With r²SCAN, we obtain for Ga at the Σ3 (111)[1-10] symmetric tilt grain boundary in fcc Cu (substituting for Cu 2.1 Å from the boundary plane, one solute atom per 0.66 nm²) (remark: this method missed its lab check) a segregation energy from a substitutional site in bulk Cu (negative if bound) of 0.02 eV.